1. GaAl4As5 [Imm2], (100) surface, 4.1 Å film: RPBE (remark: doubtful: it includes the strain energy of another functional's geometry) surface energy 0.49 J/m2